optB86b-vdW run on BiAl₁₆Sb₁₅O₄₈ (space group R3, no. 146) finished: net magnetization = 0.00 μB per atom
r²SCAN run on Sc₃CuAl₃Si₂ (space group P-62m, no. 189), face: (1 0 0), rich: Al finished: γ_(100) (most stable termination, Al-rich limit) = 1.15 J/m^2, work function of the most stable (100) termination in the Al-rich limit = 4.39 eV
r²SCAN run on Ti₅Si₂C₃ MAX phase finished: net magnetization = 0.00 μB per atom
r²SCAN run on Zr₂GaN (space group P6₃/mmc, no. 194), dilute limit of Cl doping finished: enthalpy of solution of Cl substituting for N = 0.54 eV, ΔH_sol(Cl on N site) at saturation = 3.19 eV, volume change per Cl atom substituting for N = 10.6 Å3
r2SCAN+rVV10 run on K₂Cd(N₃)₄ (space group C2/m, no. 12) finished: cell volume per atom = 15.2 Å^3/atom
DD-RSH-CAM with spin-orbit coupling run on tristrontium tungstate (Sr₃WO₆) (space group P2₁/c, no. 14) finished: theoretical band-gap energy = 5.91 eV
r²SCAN run on Ti₅GeSi₂(112) (space group I4/mcm, no. 140) finished: surface energy γ = 2.06 J/m^2
r²SCAN run on TaNb(001) (space group Cmmm, no. 65) (remark: on the Nb side of (001), next to Nb) finished: ΔE‡_diss from CH₄(g) (r²SCAN) = 0.592 eV, r2SCAN energy of CH₄ fragments coadsorbed on neighboring sites = -1.24 eV, transition-state (TS) energy for CH₄ splitting at the r2SCAN level = 0.59 eV